DFT results

crystal  symmetry  functional  modulus of elasticity in shear [GPa]  Young's modulus [GPa]
Cs8(N3)7(OH)  Pmm2  r²SCAN  4  10
CaSc2O4  Pnma  r²SCAN  92  231